DFT results

cubic Ti$_2$CrIr in Fm-3m | SOGGA11 | total magnetic moment per atom 0.00 μB/atom
GeBiSbTe4 in Pm, monoclinic, 2D form, 1L | DFT-LDA (remark: doubtful) | E$_{vac}$ − E$_{CBM}$ 5.09 eV
cubic MgTaRuIr in F-43m, neutral iridium antisite on the ruthenium site, vs. pure elements, 32 atoms/cell | MACE-MPA-0 (machine-learned potential) | formation energy -0.25 eV
L12 Pt3In in Pm-3m, Au substituting for In, 1 in 8 | vdW-DF2 | substitution energy E$_{sub}$ 1.51 eV